Calculated properties

YAsSe in Pnma | vdW-DF (remark: doubtful: it includes the strain energy of another functional's geometry) | E_f -1.42 eV atom⁻¹
1T-TiS2 in P-3m1, Re substituting for Ti, 1 in 9 | r2SCAN+D3(BJ) | length of lattice vector a 3.362 Å | length of lattice vector c 5.729 Å | average bond length at the dopant site (6 nearest neighbors) 2.399 Å | ΔV/V (per-atom volumes) -1.857 %
Sc3RhCo2Ge3(010) surface in Amm2, 11.0 Å film | HISS | E_vac − EF 3.46 eV
HfZrMoIr(110) surface in F-43m, 6.9 Å film | DFT-HSE06 | E_vac − EF 4.34 eV
CaCo4In6(100) surface in I-42m, 9.9 Å film | DFT-r2SCAN | γ_surf 1.18 J/m^2
RuAl2 in I4/mmm, Ta dopant on a Ru site (Ta_Ru), 1 in 9 | SOGGA (remark: doubtful) | substitution energy 2.93 eV
Na6OTe2 in P-3m1, neutral vacant Te site (Va_Te), 27-atom cell | DFT-r2SCAN | mean outward displacement of first-shell atoms from the defect site 0.019 Å | largest atomic shift in the host crystal 0.058 Å
In7NiSe8 in P3m1, close pair | HISS | calculated energy gap between occupied and unoccupied states 1.250 eV | total spin moment per cell 4 μB | maximum local spin moment 1.609 μB
BaPt2Zn4 in P42/mnm, Au substituting for Pt, 1 in 8 | DFT-PBEsol | substitution energy 0.51 eV
In2AlP3 in Cmc21 | DFT-PBEsol | atomic volume 23.6 A^3/atom
AgCoCl3, 2D sheet | DFT-PBEsol | valence band maximum below the vacuum level 5.89 eV
Cs2AuCdO in P-1, neutral vacant Cd site (Va_Cd), 30-atom cell | DFT-HSE06 | N(E) within ~0.4 eV of EF 0.095 states/eV per atom
Ba3Sn8Bi in P3m1 | TM (remark: doubtful: it includes the strain energy of another functional's geometry) | E_f -0.51 eV atom⁻¹
Pt5Ag(110) surface in P4/mmm, 7.8 Å film | PET-MAD-S 1.6 (machine-learned potential) | γ_surf 1.79 J/m^2
calcium metavanadate in C2/m, Ti dopant on a vanadium site (Ti_V), 1 in 6 | DFT-r2SCAN | total spin moment per cell 0.999 μB | maximum local spin moment 0.469 μB
YbNiC2 in Amm2, neutral vacant C site (Va_C), 32-atom cell, from the pure elements | DFT (LDA) (remark: doubtful: it includes the strain energy of another functional's geometry) | defect formation enthalpy ΔHf 2.06 eV